First-principles data

## Sr5AuP (P2_1/m)
r2SCAN meta-GGA results
nearest neighbours (Sr–P): 2.99 Å
nearest neighbours (Sr–Au): 3.12 Å

## CdCl6 (P-1)
r2SCAN+rVV10 results
nearest neighbours (Cl–Cl): 2.03 Å
nearest neighbours (Cd–Cl): 2.55 Å

## Pt12In3Sb (P4/mmm)
r2SCAN meta-GGA results
nearest neighbours (Pt–In): 2.81 Å
nearest neighbours (Pt–Pt): 2.83 Å
nearest neighbours (Pt–Sb): 2.84 Å

## Zn3(PO4)2·8H2O (C2/m)
r2SCAN+rVV10 results
nearest neighbours (H–O): 0.98 Å
nearest neighbours (P–O): 1.54 Å
nearest neighbours (Zn–O): 2.01 Å

## Tl4Y3BiTe8 (R-3m)
r2SCAN+rVV10 results
nearest neighbours (Y–Te): 3.09 Å
nearest neighbours (Bi–Te): 3.14 Å
nearest neighbours (Tl–Te): 3.40 Å

## Zr5Sn3N (P63/mcm)
r2SCAN meta-GGA results
nearest neighbours (Zr–N): 2.36 Å
nearest neighbours (Zr–Zr): 2.89 Å
nearest neighbours (Zr–Sn): 2.95 Å

## Mg8In3 (P-1)
r2SCAN meta-GGA results
nearest neighbours (Mg–In): 2.89 Å

## K3Bi3MnSe8 (R-3m)
r2SCAN+rVV10 results
nearest neighbours (Mn–Se): 2.56 Å
nearest neighbours (Bi–Se): 2.92 Å
nearest neighbours (K–Se): 3.23 Å

## Pd3Ag3Au2 (Pmmm)
r2SCAN meta-GGA results
nearest neighbours (Pd–Ag): 2.82 Å
nearest neighbours (Pd–Au): 2.82 Å
nearest neighbours (Ag–Ag): 2.85 Å

## Mn2O3F (Amm2)
r2SCAN+U results
nearest neighbours (Mn–O): 1.87 Å
nearest neighbours (Mn–F): 1.95 Å

## YCo4P2 (P4_2/mnm)
r2SCAN meta-GGA results
nearest neighbours (Co–P): 2.30 Å
nearest neighbours (Y–P): 2.80 Å

## Ni3AsS (Pmc21)
r2SCAN meta-GGA results
nearest neighbours (Ni–S): 2.19 Å
nearest neighbours (Ni–As): 2.28 Å